Computed values

According to BEEF-vdW against the same mixture relaxed again, Sc4Sr3O9 (space group R3, No. 146) (compare: mixture) has an energy in BEEF-vdW above the mixture of its competing phases of 20 meV per atom.